According to rev-vdW-DF2, the band of the bend of OH bonded to Si (mixed with the Si-O stretch of OH bonded to Si; motion of the slab's own bonds; 4 modes per cell) at the reacting site before the step O-H* + RuCpEt(CO)2 → O-Ru(C5H5)(CO)2* + C2H6 on alpha-cristobalite SiO₂ (101) surface carrying 4.9 × 10¹⁴ single silanols/cm² (lateral cell size 1.6 nm²) (remark: such values missed their lab check in r2SCAN+rVV10) has a harmonic freq. (intensity-weighted avg.) of 977 1/cm. According to rev-vdW-DF2, the band of the Mo-O stretch of O bonded to Mo and Si (mixed with the Si-O stretch of O bonded to Mo and Si; one mode per cell) at the reacting site before the step O-H* + O-MoO2Cl* → (O)2MoO2* + HCl (earlier: MoO2Cl2 binds at O-H and loses Cl as HCl) on silicon (100)-(2×1) surface with one OH group and one hydrogen atom per dimer and the groups lined up on one side of the row (lateral cell size 1.2 nm²) has a harmonic normal-mode frequency of 836 1/cm. At the PBEsol level, the band of the O-H stretch of weakly hydrogen-bonded OH bonded to two Hf (the lower in wavenumber of 2 such; one mode per cell) at the reacting site before the step O-H* + O-HfCl3* → (O)2HfCl2* + HCl (earlier: HfCl4 binds at O-H and loses Cl as HCl) on HfO₂ (amorphous, surface OH: 6.7 nm⁻²) (lateral cell size 1.2 nm²) (remark: such values missed their lab check in r2SCAN+rVV10; one small patch, and a learned potential made the glass) shows a harmonic normal-mode frequency of 3469 1/cm. According to r2SCAN+rVV10, the band of the umbrella of CH3 bonded to C (mixed with the wag of CH2 bonded to C and N; one mode per cell) at the reacting site after the step N-Hf(NH2)(NEtMe)2* + NH3 → N-Hf(NH2)2(NEtMe)* + HNEtMe (earlier: Hf(NEtMe)4 binds at N-H and loses NEtMe as HNEtMe, then NH3 replaces the grafted group's NEtMe with NH2, releasing HNEtMe) on β-Si₃N₄(0001) surface terminated with 6.0 NH₂ and 6.0 NH per nm² (lateral cell size 1.5 nm²) (remark: such values missed their lab check in r2SCAN+rVV10; the product may have lower forms) has a harmonic normal-mode frequency of 1365 1/cm. According to PBEsol, the band of the skeletal bend at N bonded to two C and two Mo (mixed with the rock of CH3 bonded to N; symmetric Mo-N stretch of N bonded to two C and two Mo; one mode per cell) at the reacting site before the step NMe2* → NMe* + CH3* (earlier: NMe2 is adsorbed alone) on bare Mo(110) (1.1 nm² cell) (remark: such values missed their lab check in r2SCAN+rVV10) has a harmonic normal-mode frequency of 497 1/cm. According to PBEsol, the band of the antisymmetric C-H stretch of CH3 bonded to C (4 modes per cell) at the reacting site before the step O-H* + O-SiH2(NEt2)* → (O)2SiH2* + HNEt2 (earlier: SiH2(NEt2)2 binds at O-H and loses NEt2 as HNEt2) on InGaZnO₄ (amorphous, surface OH: 6.9 nm⁻²) (lateral cell size 1.2 nm²) (remark: such values missed their lab check in r2SCAN+rVV10; one small patch, and a learned potential made the glass) has a harmonic freq. (intensity-weighted avg.) of 3032 1/cm. At the r2SCAN level, interstitial O in wurtzite GaN [P63mc] (charge -2, C3v symmetry, local vibrational mode: the 3rd highest of 3 found about its light atoms, degenerate, in a phonon gap) (remark: its lab check passed, but had no case like this) shows a mode frequency (harmonic) of 427 1/cm and a ¹⁸O-labelled mode wavenumber in the harmonic approximation (label replacing the ¹⁶O of the defect) of 421 1/cm. At the rev-vdW-DF2 level, the band of the less bonded S-H stretch of hydrogen-bonded SH2 bonded to Zn (one mode per cell) at the reacting site before the step S-H* + SiMe3(NMe2) → S-SiMe3* + HNMe2 on zinc-blende ZnS(110) slab bearing two intact H₂S, one SH and one H for every three surface Zn atoms (lateral cell size 1.2 nm²) shows a harmonic normal-mode frequency of 2347 1/cm.